Calculated properties

## Sn2IF3 [No. 63]
DFT-r2SCAN results
VB1–VB2 splitting: 0.23 eV

## BiScSe3 [No. 11]
r2SCAN+rVV10 results
VB1–VB2 splitting: 0.21 eV

## KAuPSeS2 [C2/m]
r2SCAN+rVV10 results
VB1–VB2 splitting: 0.16 eV

## Rb3DySc2Te6 [No. 12]
r2SCAN+rVV10 results
VB1–VB2 splitting: 0.00 eV

## CaSn2S4 [No. 62]
r2SCAN+rVV10 results
VB1–VB2 splitting: 0.00 eV

## Cs3KSb2O5 [No. 8]
r2SCAN+rVV10 results
VB1–VB2 splitting: 0.55 eV

## cadmium(II) sulfide [No. 160]
r2SCAN+rVV10 results
VB1–VB2 splitting: 0.00 eV

## KF3 [No. 19]
DFT-r2SCAN results
VB1–VB2 splitting: 0.00 eV